First-principles data

We ran r2SCAN on trigonal Co₂N [P3̄1m] and found that its DOS within ~0.2 eV of EF is 0.898 states/eV per atom.
We ran r2SCAN on the (100) surface of V2AgO6 [P-1] (6.9 Å film) (remark: doubtful) and found that its maximum site-projected spin moment is 0.456 μ_B.
We ran optB86b-vdW on a (110)-oriented surface of cubic AlNiRuMg [F4̄3m] (8.4 Å film) (remark: doubtful: it includes the strain energy of another functional's geometry) and found that its surface energy per unit area is 2.05 J/m².
When a (001)-oriented surface of monoclinic GaAuCa [C2/m] (10.7 Å film) is calculated with r2SCAN, the E_vac − EF is 2.94 eV.
When a neutral V_Ca center in C15 Rh₂Ca (24-atom cell) is calculated with optB88-vdW (remark: doubtful: the average over energy may be far from the value at the Fermi level itself, and can even change the other way), the DOS within ~0.4 eV of EF is 1.223 states/eV per atom.
When a Sb_Si center in tetragonal NiFeHfSi₂ [I4̄m2] (1 in 10) is calculated with r2SCAN, the cell parameter a is 3.738 Å, the cell length c is 9.800 Å, the mean distance between the dopant and its 5 nearest neighbours is 2.438 Å and the relative variation of the volume per atom is 3.281 %.
When orthorhombic Ru₂Cr [Pnma] is calculated with r2SCAN+rVV10 (remark: doubtful: it includes the strain energy of another functional's geometry), the formation enthalpy is 0.16 eV per atom.
We ran HISS+SOC on orthorhombic Sn₄PtIrCaSr [Amm2] and found that its atomic volume is 23.1 Å3/atom.
We ran r2SCAN on a F_O center in tetragonal AuO [I4₁/a] (1 in 16) and found that its calculated E_LUMO − E_HOMO is 0.000 eV and its calculated largest energy gap near the Fermi level is 0.202 eV.
We ran r2SCAN on a (010)-oriented surface of monoclinic HgCd₂Se₂Te [Cm] (11.0 Å film) and found that its conduction band minimum below the vacuum level is 4.38 eV.
When a Te_As center (site 2 of 3) in rhombohedral Al₂Ga₄PAs₅ [R3] (1 in 20) is calculated with GAM (remark: doubtful: it includes the strain energy of another functional's geometry), the substitution energy is 0.95 eV.
We ran HSE06 on a Te_Cd center in cubic CdSe [F4̄3m] (12.5% Te) and found that its calculated largest energy gap near the Fermi level is 0.561 eV and its calculated E_LUMO − E_HOMO is 0.561 eV. In the lab, undoped CdSe (sphalerite, F-43m) shows a band gap of 1.7 eV (300 K, direct).